Crystal	Case	Method	Remark	Reaction energy of the ligand's uptake [eV]
MgCl2 (10-14)	reaction Mg(PEt3)* + PEt3(g) → Mg(PEt3)2* at a top Mg atom (originally bonded to 5 Cl), 1.56 nm² surface cell	HSE06-D3(BJ)//r2SCAN+rVV10	not checked against measurements; a state may be metastable	-0.17